Calculated properties

triclinic MgZnIn₂Si₂N₆ (space group P1) was studied in HSE06, where its energy of mixing ΔE_mix (reference states: ZnInSiN₃ and MgInSiN₃, both in space group Cc) equals 0.007 meV per atom.